According to r2SCAN+rVV10, Fm-3m HfN(100) on Fm-3m ErAs(100) has a work of separation (WoS) of 1.31 J/m2, a minimum distance across the interface d_min of 2.82 Å and a ΔΦ (HfN relative to ErAs) of -1.91 eV.
At the r2SCAN+rVV10 level, the CuScS2 (11-20)/ZnTe (110) interface shows a work of separation (WoS) of 0.364 J/m2, a minimum distance across the interface d_min of 2.40 Å and an interface dipole Δ of -0.310 eV.